Calculations on RhIn2 (Fmmm) with r2SCAN yield a V/N of 21 Å³ per atom.

Calculations on the Cr-Fe-Ni compound CrFe2Ni5 (I4/mmm) ((001) biaxial strain, ε = -1%) with SevenNet-0 (machine-learned potential) yield a V/N of 11 Å³ per atom.